Computed values

Crystal & Space group & Method & Result \\
\hline
CuMnVS4 & Imma & r2SCAN meta-GGA & electrons per atom (filled shells, S 3p) 4.7; band centre from the Fermi level (filled shells, S 3p) -3.84 eV \\
Y$_3$Ir$_2$In$_4$ & #174 & r2SCAN meta-GGA & states at the Fermi level per eV per atom of its element (Y 4d) 0.64; states at the Fermi level per eV per atom of its element (Ir 5d) 0.41; states at the Fermi level per eV per atom of its element (In 5s) 0.034; states at the Fermi level per eV per atom of its element (In 5p) 0.46 \\
rubidium uranium chloride Rb₂UCl₅ & Pnma & r²SCAN+U & other spins edge below the valence band top 2.98 eV; other spins edge above the conduction band bottom 0.64 eV \\
CoRu$_3$Ir$_{12}$ & #123 & r2SCAN meta-GGA & states at Fermi level with spin-orbit coupling 0.81 per eV per atom; cohesive energy with spin-orbit coupling 6.26 eV/atom \\
half-Heusler TiRhSb & - & r2SCAN meta-GGA & bulk over shear modulus 2.50; longitudinal sound speed 5.46 km/s; transverse sound speed 2.79 km/s; mean sound speed 3.13 km/s; Debye temperature 349 K; minimum lattice thermal conductivity 0.86 W/(m K) \\
LiSr3Cd & Cmcm & r2SCAN meta-GGA & permittivity at 633 nm (ε1) -6.1; permittivity at 633 nm (ε2) 4.4 \\
C$_8$H$_9$N$_3$O & #2 & r²SCAN+rVV10 & bulk over shear modulus 2.01; longitudinal sound speed 3.95 km/s; transverse sound speed 2.16 km/s; mean sound speed 2.41 km/s; Debye temperature 345 K; minimum lattice thermal conductivity 1.1 W/(m K) \\
V$_2$CrMn$_3$ & #123 & r2SCAN meta-GGA & elastic constant (C11) 202 GPa; elastic constant (C12) 35.2 GPa; elastic constant (C13) 38.3 GPa; elastic constant (C33) 212 GPa; elastic constant (C44) 88.4 GPa; elastic constant (C66) 86.5 GPa \\
CaBi$_2$O$_5$ & #61 & HSE06 hybrid DFT & calculated band gap 1.7 eV \\
LiTaF$_6$ & #148 & r2SCAN meta-GGA & elastic constant (C11) 31.4 GPa; elastic constant (C12) -11.9 GPa; elastic constant (C13) 10.5 GPa; elastic constant (C33) 58.6 GPa; elastic constant (C44) 23.6 GPa; elastic constant (C14) -6.8 GPa \\
CH$_7$F$_5$N$_6$O$_2$S & #2 & r²SCAN+rVV10 shifted to the HSE06 gap & refractive index at long wavelengths 1.60; electronic permittivity 2.56; refractive index at 589 nm 1.62; birefringence at long wavelengths 0.242; birefringence at 589 nm 0.264; Abbe number 42 \\
L12 Ni3Pd & Pm-3m & r2SCAN meta-GGA & electrons per atom (filled shells, Ni 3d) 8.8; band centre from the Fermi level (filled shells, Ni 3d) -2.19 eV; electrons per atom (filled shells, Pd 4d) 9.3; band centre from the Fermi level (filled shells, Pd 4d) -3.78 eV \\
YNi$_2$Si$_2$ & #129 & r2SCAN meta-GGA & reflectance (450 nm) 42 %; reflectance (550 nm) 43 %; reflectance (633 nm) 51 %; reflectance (650 nm) 52 % \\
Rb$_2$LiVS$_4$ & #70 & r²SCAN+rVV10 & mean Bader basin volume (Rb) 28.4 Å³; mean Bader basin volume (Li) 3.4 Å³; mean Bader basin volume (V) 9.6 Å³; mean Bader basin volume (S) 36.8 Å³ \\
LuScO3 & P63cm & r2SCAN meta-GGA & energy above hull 45 meV/atom; cohesive energy 7.19 eV/atom; density 6.89 g/cm³ \\
Y2CS & R-3m & r²SCAN shifted to the HSE06 gap & refractive index at 589 nm (across c) 3.07; refractive index at 589 nm (along c) 3.36 \\
Ti4MoRu3 & P4/mmm & r2SCAN meta-GGA & calculated band gap 0.0 eV \\
SrU$_2$S$_5$ & #14 & r2SCAN meta-GGA & electron effective mass 9.90 electron masses \\
RbNaZn$_2$P$_2$ & #164 & r2SCAN meta-GGA & mean Bader charge (Rb) 0.75 e; mean Bader charge (Na) 0.84 e; mean Bader charge (Zn) 0.44 e; mean Bader charge (P) -1.24 e \\
NiRh & #12 & r2SCAN meta-GGA & permittivity at 633 nm (ε1) -19; permittivity at 633 nm (ε2) 30 \\
Zr$_2$OsPtSb$_2$ & #122 & r²SCAN shifted to the HSE06 gap & calculated onset above band gap 0.39 eV; onset of direct absorption at 10 per μm 2.30 eV; direct absorption at 589 nm 0.40 per μm; efficiency of an ideal solar cell 0.5 μm thick by direct absorption 16.2 % \\
CaB4 & P4/mbm & r2SCAN meta-GGA & colour CIELAB (L*) 60; colour CIELAB (a*) 0.00; colour CIELAB (b*) 1; colour CIELAB (C*) 1 \\
CsRbGeO$_2$S & #12 & r2SCAN meta-GGA & nearest neighbours (Ge–O) 1.72 Å; nearest neighbours (Ge–S) 2.16 Å; nearest neighbours (Rb–O) 2.86 Å; nearest neighbours (Cs–O) 3.15 Å \\
C$_{26}$H$_{30}$O$_{10}$ & #2 & r²SCAN+rVV10 & volume 9 Å³ per atom \\
CeOs4P12 & Im-3 & r2SCAN meta-GGA & elastic constant (C11) 367 GPa; elastic constant (C12) 98.9 GPa; elastic constant (C44) 129 GPa \\
SrRuRhAs2 & I-4m2 & r2SCAN meta-GGA & nearest neighbours (Rh–As) 2.43 Å; nearest neighbours (Ru–As) 2.43 Å; nearest neighbours (Sr–As) 3.35 Å \\
CoNi5 & C2/m & r2SCAN meta-GGA & field gradient Vzz (Co) -1.94 ×10²¹ V/m²; field gradient's asymmetry (Co) 0.59; quadrupole coupling size (Co) 19.7 MHz; highest NQR line (Co) 4.07 MHz \\
Mg$_3$Ni$_2$IrIn$_3$ & #189 & r2SCAN meta-GGA & resistivity times mean free path along worst axis 17.3 ×10⁻¹⁶ Ω m² \\
elpasolite Cs2KAlF6 & Fm-3m & r²SCAN with spin–orbit coupling & valence split off energy 0.032 eV; valence spin splitting 0.00 meV; valence spin splitting coefficient α 0.00 eV Å; conduction spin splitting 0.00 meV; conduction spin splitting coefficient α 0.00 eV Å \\
Tl$_3$Mg$_2$SnCl$_9$ & #164 & r²SCAN+rVV10 & field gradient Vzz (Mg) 0.106 ×10²¹ V/m²; field gradient's asymmetry (Mg) 0.00; quadrupole coupling size (Mg) 0.510 MHz; highest NQR line (Mg) 0.153 MHz; field gradient Vzz (Sn) -2.29 ×10²¹ V/m²; field gradient's asymmetry (Sn) 0.00 \\
GaSb$_3$Se$_6$ & #36 & r²SCAN with spin–orbit coupling & valence spin splitting 58 meV; valence spin splitting coefficient α 0.40 eV Å; conduction spin splitting 18 meV; conduction spin splitting coefficient α 0.32 eV Å \\
Mg$_2$Ta$_2$O$_7$ & #2 & HSE06 hybrid DFT & calculated least direct gap 5.70 eV; calculated band gap with spin-orbit coupling 5.57 eV; calculated least direct gap with spin-orbit coupling 5.69 eV \\